According to r²SCAN, the (112̄0) surface of Na₂ZrTeO₆ (R3̄, no. 148) (8.3 Å film) has a VBM depth below vacuum of 6.80 eV.
At the PBEsol level, CoPt₄ (I4/m, no. 87) shows a C13 of 228.9 GPa, a C33 of 352.7 GPa, a C44 of 129.1 GPa, a largest local magnetic moment (spin contribution) of 1.986 Bohr magnetons, a Poisson's ratio (Voigt–Reuss–Hill average) of 0.340 and an aggregate compressional wave velocity V_P of 4.517 km s⁻¹.
According to HSEsol, the (110) surface of MgSnBi₂ (I4̄2d, no. 122) (14.2 Å film) has a CBM depth below vacuum of 4.16 eV.
At the SOGGA level, CsK₂CdF₅ (Immm, no. 71) (remark: doubtful) shows a directional harmonic mean hole mass ⟨1/m_h*⟩⁻¹ of 1.881 mₑ.